According to RPBE, diffusion of the Co self-interstitial along the Σ3 (112)[1-10] symmetric tilt grain boundary in fluorite CoSi2 (remark: not checked against measurements; not relaxed in its magnetic state) has a defect segregation energy with respect to bulk CoSi2 (negative = bound) of -0.30 eV.